LaVO$_4$ (lanthanum vanadium oxide) (space group P4/nbm) by HSE06 → lattice constant a 5.783 Å, lattice constant c 4.774 Å, density 5.280 g/cm³, mean distance to the nearest neighbour 1.847 Å, shortest distance between two atoms 1.711 Å
intermetallic Ru$_4$Pt$_3$ (space group I4/mmm), (110) facet, 5.7 Å slab by r2SCAN → density of states within about 0.2 eV of the Fermi level 1.085 states/eV per atom
Fe$_4$As$_4$Te$_3$Se (space group P1) by r2SCAN (remark: doubtful) → mean electron mass 1.26 electron masses
Ti4AgZn, (110) film, about 8 Å thick, with Cu for the outermost Ag by HSEsol (remark: doubtful: the cells may be in different spin or electronic states, so their differences needn't come from the stated change) → work function 3.8 eV